GaFe3O6 [P3], transition: Curie
functional: r²SCAN fit to orders, Monte Carlo
Curie temperature from exchange parameters fitted to energies of magnetic configurations: 979 K

inverse spinel nickel manganite [P4_122], transition: Curie
functional: r²SCAN+U fit to orders, Monte Carlo
Curie temperature from exchange parameters fitted to energies of magnetic configurations: 191 K
lab value: NiMn2O4 (Fd-3m): Curie temperature = 164 K (cation distribution parameter y = 0.74)

WV7O16 [Cm]
functional: r²SCAN+U fit to orders, Monte Carlo
Curie temperature from exchange parameters fitted to energies of magnetic configurations: 147 K

Cr2SeSI2 [P2_1/m]
functional: r²SCAN+rVV10 fit to orders, Monte Carlo
remark: from a model that lacks a coupling along its rows
Curie temperature from exchange parameters fitted to energies of magnetic configurations: 234 K

vanadium sesquioxide (V2O3) [Pbcn]
functional: r²SCAN+U fit to orders, Monte Carlo
Curie temperature from exchange parameters fitted to energies of magnetic configurations: 120 K

Nd2CoMnO6 [C2/c], transition: Curie
functional: r²SCAN+U fit to orders, Monte Carlo
Curie temperature from exchange parameters fitted to energies of magnetic configurations: 256 K

K9Co7O16 [P2], transition: Curie
functional: r²SCAN+U fit to orders, Monte Carlo
Curie temperature from exchange parameters fitted to energies of magnetic configurations: 473 K

Cr2Se2S [Pbcn]
functional: r²SCAN+rVV10 fit to orders, Monte Carlo
Curie temperature from exchange parameters fitted to energies of magnetic configurations: 362 K

Ac2NiMnO6 [Fm-3m]
functional: r²SCAN+U fit to orders, Monte Carlo
Curie temperature from exchange parameters fitted to energies of magnetic configurations: 348 K

Mn3NiLa4O12 [P-1]
functional: r²SCAN+U fit to orders, Monte Carlo
Curie temperature from exchange parameters fitted to energies of magnetic configurations: 655 K

chromium sulfide bromide (CrSBr) [Pmmn]
functional: r²SCAN+rVV10 fit to orders, Monte Carlo
Curie temperature from exchange parameters fitted to energies of magnetic configurations: 172 K
lab value: CrSBr (FeOCl type, Pmmn): Curie temperature = 146 K (monolayer, second harmonic generation)